compound, theory, remark, minimum activation energy for surface diffusion by hopping [eV], energy barrier for the exchange mechanism with a surface atom [eV]
single Cu adatom on the Al(111) surface alloy with 25 at.% Ag in the outermost layer, r²SCAN+rVV10, not checked against measurements; the added element's arrangement is assumed, 0.274, 0.489